| Compound | Symmetry | Case | Method | Remark | Result |
|---|---|---|---|---|---|
| orthorhombic TiSi2 | Cmcm | phosphorus interstitial | RPBE + defect scattering theory | not checked against measurements; a host atom left its site as it relaxed; another form has nearly the same energy | Tr(Δρ_0)/(3c) (c → 0) 69.5 μΩ cm per at.% |
| surface reaction SiCl3F_ads → SiCl3_ads + F_ads on NiSi(111), Ni/Si termination | - | - | harmonic transition-state theory on RPBE//rev-vdW-DF2 | the path may rise further; only an estimate, as no saddle converged; the reactant is unbound in this method, so this means little | log10 k_f(200 °C) in s⁻¹ -1.9; log10 k_f(300 °C) in s⁻¹ 0.6; log10 k_f(400 °C) in s⁻¹ 2.4 |
| amorphous oxide with a metal composition of In:Ga:Zn = 4:2:3 | - | O atom (neighbours Ga at 2.03 Å (which has 5 O), In at 2.07 Å (5 O), In at 2.16 Å (5 O)), quenched sample no. 2, free of defects, convolved with a 1 eV broadening function, energies calibrated on the observed peak of ZnO | r2SCAN with a full core hole | such values missed their lab check; a learned potential made the glass | O K-edge absorption onset at a cross section of 0.25 Mb 531.08 eV; center of gravity of the O K-edge absorption from 528 to 548 eV 538.39 eV; oxygen K-edge absorption peak energy (1st of 5 peaks) 533.1 eV; photon energy of O K-edge absorption peak 2 of 5 534.7 eV; energy position of peak 3 of 5 in the O K-edge absorption spectrum 537.4 eV; location of the 4th of 5 maxima in the O K-edge absorption cross-section 538.8 eV |
| the gas-phase dissociative electron attachment e⁻ + P(vinyl)3 → P(vinyl)2⁻ + C2H3 | - | - | PBE0-D3(BJ)//ωB97X-D3(BJ) | not checked against measurements | thermodynamic threshold energy at 0 K 1.70 eV |
| CF2 adsorbed on monolayer MoS2 (freestanding) | - | non-dissociative adsorption, θ = 0.72 nm⁻² | r2SCAN+rVV10 | - | q_ads (Bader, net) -0.02 e; shift in the local vacuum level above the surface upon adsorption -0.06 eV |
| the gas-phase reaction Y(dmp)3 → Y(dmp)2 + dmp | - | dmp: 3-dimethylaminopropyl | a collision-limit estimate on ωB97M(2)//PBE0-D3(BJ) | not checked against measurements; the functionals disagree widely | log10 of the upper limit to the high-pressure-limit rate constant (s⁻¹) at 200 °C -16.2; log10 of the upper limit to the high-pressure-limit rate constant (s⁻¹) at 300 °C -9.5; log10 of the upper limit to the high-pressure-limit rate constant (s⁻¹) at 400 °C -4.9 |
| Al interstitial in amorphous SiOCN with an H content of 11% | - | average of the lowest-energy sites of the cells | r2SCAN+rVV10 on r2SCAN geometries | not checked against measurements; the glass is a bond-switching model | (3+/+) charge transition level above the VBM 0.38 eV; (+/0) charge transition level above the VBM 2.71 eV |
| Si(001)-(2×1)-H surface | - | reaction SnH4(g) + H* → SnH3* + H2(g) (exchange with a surface group; the two bonds swap partners) at a surface Ge atom next to Si, 2.36 nm² slab cell | transition-state theory on ωB97M-V//r2SCAN+rVV10 | not checked against measurements | log₁₀ of the first-order rate constant for reaction from the adsorbed state, in s⁻¹, at 800 °C 2.0 |
| alpha-quartz SiO2 | - | sulfur replacing oxygen neighboring a hydrogen interstitial, charge -1, C1 symmetry, atom: the defect's H, with 1 Si as neighbours | r²SCAN | - | single-atom spring constant k_max along the stiffest direction with all other atoms clamped 18.0 eV/Å²; second-largest eigenvalue of the single-atom Hessian (all other atoms frozen) 4.70 eV/Å²; smallest eigenvalue of the on-site force-constant matrix with all other atoms held fixed 4.11 eV/Å²; H − D isotopic difference in harmonic zero-point vibrational energy (ZPVE) 78 meV |
| m-phase HfO2(010) film between TiN(001) contacts | - | Ti atom (bonded to 5 N at 2.05 to 2.16 Å; 2.1 Å from the defect's centre; in the electrode's outer plane) at an O vacancy (2.0 Å into the monoclinic HfO2(010) from the electrode's outer plane) in a stack | PBEsol ΔSCF on r2SCAN geometries | atoms' shifts narrowly missed their lab check; one small model of the interface; the stack has a lower, rebuilt form | ΔE_B(Ti 2p) relative to the same atom in the defect-free system -0.34 eV; initial-state Ti 2p binding energy shift relative to the same atom in the defect-free structure -0.43 eV; final-state component of the Ti 2p CLS vs. the same atom in the defect-free cell 0.09 eV |
| Cu3Au-type Pt3Zn | - | r2SCAN-relaxed structure | LAK + Boltzmann transport with a constant relaxation time | the same calculation in r2SCAN missed its lab check on Hall coefficients for a constant mean free path | ordinary R_H at 295 K (low-field limit, negative if electron-like) 0.697 ×10⁻¹⁰ m³/C |
| gas-phase dissociation BCl2(OiPr) → BCl2 + OiPr | - | - | B2GP-PLYP-D3(BJ)//ωB97X-D3(BJ) | not checked against measurements | D_0 5.91 eV |
| gaseous IF4 | - | name: iodine tetrafluoride | ωB97M-V//ωB97X-D3(BJ) | - | ΔE_relax (cation, neutral geometry → cation geometry) -1.88 eV; energy change of the anion on relaxation from the neutral geometry -1.28 eV |
| Si–O bond cleavage in Si(OSiH3)2F-OSiH3 (a cluster model of SiO2) by aqueous F⁻ in the presence of NH4⁺ | - | extra explicit H2O: 3, etchant: 1 mol/L, preassociated, mechanism: associative | r2SCAN-D4/SMD//B3LYP-D4 | this method missed its lab check | G_rel of the reactant complex (RC) at 25 °C, with the infinitely separated reactants set to zero 14.8 kJ mol⁻¹; Gibbs energy of activation Δ‡G for TS1 measured from the isolated reactants (formation of the Si-F bond, 25 °C) 24.8 kJ mol⁻¹; free energy of intermediate 1 (adduct) at 25 °C with respect to the separated reactants 4.0 kJ mol⁻¹; Gibbs energy at 25 °C of the second transition state, where the silicon–oxygen bond forms, referenced to infinitely separated reactants 38.4 kJ mol⁻¹; second-intermediate free energy referenced to the free reactants (adduct, 25 °C) 29.3 kJ mol⁻¹; G_rel of the 3rd TS (3 H transfers, T = 25 °C, separated reactants as reference) 55.9 kJ mol⁻¹ |
| Mo atom dissolved interstitially in amorphous Cu50Zr50 | - | largest-void insertion with ionic relaxation, mean of the per-site values | r²SCAN | a learned potential made the glass | magnetic moment of Mo at its equilibrium site 0.0 μ_B; nearest-neighbour distance from Mo at its equilibrium position 2.55 Å |
| La,Sc-codoped polar orthorhombic (Pca2_1) HfO2 with La on 3.12% and Sc on 3.12% of the cation sites and compensating vacancies on 1.56% of the O sites | - | fully relaxed, single Hf30LaScO63 SQS | r2SCAN+rVV10 | - | average Bader charge per La atom 2.12 e; average Bader charge per Hf atom 2.73 e; average Bader charge per Sc atom 2.14 e; average Bader charge per O atom -1.37 e |
| SrTiO3–CaZrO3 perovskite superlattice with (110) orientation | - | 1 and 1 cation planes in turn, stress-free, space group Ccc2, pseudocubic axes a ≤ b | r2SCAN+rVV10 | this method missed its lab check; the cell is polar, so this may be a frozen ferroelectric's response; omits the quantum motion that keeps real SrTiO3 non-polar | soft-mode frequency along the a axis 86 cm-1; soft phonon frequency for polarization along b 86 cm-1; frequency of the soft mode polarized along c 121 cm-1; Δε_soft/ε_ion along a 0.13; fraction of the b-axis ionic permittivity due to the soft mode 0.13; relative weight of the soft mode in the phonon part of the permittivity (E ∥ c) 0.19 |
| Si | - | tin at a substitutional site neighboring a fluorine interstitial, charge 0, spin 1/2, about Cs symmetry, nucleus: Sn with 1 F at 2.20 Å and 3 Si at 2.51 Å, part of the defect and with the most spin | r2SCAN on HSE06 geometries | this charge is never the stable one; probably depends on the cell's size; the isotropic part lacks core polarization | isotropic ¹¹⁹Sn hyperfine coupling constant A_iso -893 MHz; A_dip(¹¹⁹Sn) (A∥ = A_iso + 2A_dip) -142 MHz |
| adsorbed CF on a bare α-Al2O3 (0001) surface | - | non-dissociative adsorption, θ = 0.73 nm⁻² | HSE06-D3//r2SCAN+rVV10 | not checked against measurements; at best metastable, as a reacted form is lower in r2SCAN+rVV10 | adsorption energy, defined as E(adsorbate/surface) − E(surface) − E(free adsorbate) -1.65 eV |
| O/TiN(100) at a coverage of 2.8 atoms/nm² on the initially bare surface | - | recoil ejection of O from the surface, outward normal impulse on an outermost oxygen atom bound to 1 surface titanium atom, 0.71 nm² simulation cell at 0 K | r²SCAN | - | interatomic distance in the O–Ti bond to the surface before momentum transfer 1.65 Å; atoms-in-molecules (AIM) charge on the kicked O before the impulse -0.91 e; mean partial charge from Bader analysis on the titanium attached to it before momentum transfer 1.93 e |
| clean W(110) surface | - | reaction Mo(NtBu)2(NMe2)2 → Mo(NtBu)2(NMe2)* + NMe2* (Mo(NtBu)2(NMe2)2 = bis(tert-butylimido)bis(dimethylamido)molybdenum) at a full inhibitor layer of butylphosphonic acid (bound by BuPO3H2 → PC4H10O3* + ½ H2; 5.4 per nm²), lateral cell area: 1.48 nm² | rev-vdW-DF2//r2SCAN+rVV10 | not checked against measurements; a surface atom is drawn up, over an unknown barrier; from a constrained structure, not a true saddle; its electronic state is in doubt | E_TS relative to the separated reactants 10.90 eV; surface reaction barrier starting from the adsorbed state 11.52 eV; inhibitor-induced shift in transition-state energy (inhibited minus uninhibited surface, each at its best site) 15.65 eV |
| amorphous Si3N4 with 4.3 NH2 and 4.3 NH per nm² | - | tricarbonyl(trimethylenemethane)ruthenium adsorbed on a full inhibitor layer of acetylacetone (enol) (bound by Hacac + NH2* → C5H7O2* + NH3; 3.4 per nm²), less one molecule per cell,, 1.16 nm² cell | transition-state theory on ωB97M-V//r2SCAN+rVV10 | not checked against measurements; one patch of a glass that a learned potential made; the slab has a lower form; with estimated vibrations | Arrhenius activation energy of molecular desorption at 250 °C 0.59 eV; 150 °C rate constant for desorption as the intact molecule, as log10(k/s⁻¹) 10.5; 250 °C rate constant for desorption as the intact molecule, as log10(k/s⁻¹) 11.8; 350 °C rate constant for desorption as the intact molecule, as log10(k/s⁻¹) 12.7 |
| B–N bond cleavage in adsorbed BN, leaving B* and N*, on NbSi2(10-12) with Si termination | - | - | RPBE//rev-vdW-DF2 | the surface itself rearranges | E_TS − E_IS, with the adsorbed reactant as initial state 0.95 eV |
| amorphous In-Ga-O with In:Ga = 3:1 | - | O atom (bonded to 3 In and 1 Ga; 3.87 Å from the defect) at interstitial H (charge +1; as a hydroxyl; nearest metals In at 2.6 Å, In at 2.7 Å, In at 2.8 Å, Ga at 2.9 Å and In at 3.5 Å) | r²SCAN | such values missed their lab check; a learned potential made the glass | ¹⁷O C_Q -2.86 MHz; η (EFG) 0.64 |
| reduced-density amorphous InGaZnO4 (ρ = 4.75 g cm⁻³) | - | Zn atom (with a share of the trapped electrons; neighbours O at 1.87 and 1.93 Å; nearest metal In at 2.57 Å; 2.35 Å from the defect) at an O vacancy (charge 0; the missing O was bonded to 1 In, 1 Ga and 2 Zn; nearest metals Zn at 2.1 Å, Ga at 2.2 Å, In at 2.3 Å, Zn at 2.4 Å and Zn at 3.0 Å) | LAK on r2SCAN geometries | such values missed their lab check; a learned potential made the glass | ⁶⁷Zn quadrupolar coupling constant C_Q 47.3 MHz; η (EFG) 0.47 |
| aqueous-phase Si–C bond cleavage by H2O in a Si(OSiH3)3-CH3 cluster model of low-k organosilicate glass | - | associative pathway in pure water, 3 extra explicit H2O | DLPNO-CCSD(T)/CBS//B3LYP-D4 plus ωB97M-V/SMD solvation | this method missed its lab check | ΔG‡(25 °C, largest rise from reactants or any earlier minimum) 220.9 kJ mol⁻¹; log10(k_Eyring/s⁻¹) per bond at 25 °C in pure water -25.9 |
| a 5-atom Ru cluster on Ti(0001) | - | lowest form found, unreacted with the surface | PBEsol | the same calculation in r2SCAN+rVV10 missed its lab check; includes a change of the slab's own moment; a larger cell may hold a lower, longer shape; the program warned about an electronic state; the slab's magnetism may be an artefact | cluster binding energy per atom vs. separated adatoms on the surface (positive = bound) -0.07 eV; dissociation energy for loss of one atom as an isolated adatom -0.08 eV |
| clean Mo(110) surface | - | reaction [C2H5S]* + MoCl5 → Cl* + [C2H5S]MoCl4 at a full inhibitor layer of ethanethiol (bound by EtSH → C2H5S* + ½ H2; 5.9 per nm²), supercell area 1.54 nm², p_gas = 10 Pa | transition-state theory on rev-vdW-DF2//r2SCAN+rVV10 | not checked against measurements; each molecule is taken to wait as the bound ion; from a constrained structure, not a true saddle; the adsorbed precursor is ionized, so this holds only at about one per cell; the products lie above the transition state; the top may be a constrained point on the way into the layer; with estimated vibrations | log10 of the site-normalized net reaction rate in s⁻¹ at 250 °C, with competing channels neglected -3.3; log10 of the site-normalized net reaction rate in s⁻¹ at 400 °C, with competing channels neglected 0.2; log10 of the site-normalized net reaction rate in s⁻¹ at 550 °C, with competing channels neglected 1.5 |
| transition state of the gas-phase silylation TiCpCl3 + SiH4 → Ti(SiH3)Cl3 + CpH | - | singlet-state reaction | ωB97X-D3(BJ) | - | magnitude of the imaginary wavenumber 1075 cm-1; titanium–hydrogen interatomic distance for the additional bond joining the reactants 1.84 Å; Mayer bond order (MBO) of the additional Ti–H bond linking the reactants 0.28; total Hirshfeld charge of the reactant 1 fragment 0.01 e |
| amorphous HfO2 surface with an OH density of 6.7 nm⁻² | - | reaction [C6H6N]* + HfI4 → I* + [C6H6N]HfI3 at a full inhibitor layer of aniline (bound by aniline + OH* → C6H6N* + H2O; 4.2 per nm²), supercell area 1.19 nm², p_gas = 10 Pa | transition-state theory on rev-vdW-DF2//r2SCAN+rVV10 | not checked against measurements; one patch of a glass that a learned potential made; with estimated vibrations | Arrhenius activation energy for desorption of the gaseous product at 250 °C 0.69 eV; common logarithm of k_des in s⁻¹ for the volatile product at 250 °C 13.0 |
| gas-phase reaction AsMe2(OtBu) → AsMe2 + OtBu | - | - | PBE0-D3(BJ) | - | reactant As-O distance to the leaving group 1.808 Å; total bond order to the leaving ligand (Wiberg-Mayer analysis) 0.80; relaxed force constant of the breaking bond 319 N/m; q_Bader(LG), reactant (LG = leaving group) -0.61 e; unrelaxed electronic dissociation energy 305 kJ mol⁻¹ |
| the gas-phase dissociative electron attachment e⁻ + GaH2(NH3) → GaH(NH3)⁻ (as loosely held pieces) + H | - | - | ωB97M-V//ωB97X-D3(BJ) | not checked against measurements | thermodynamic threshold energy at 0 K 2.03 eV |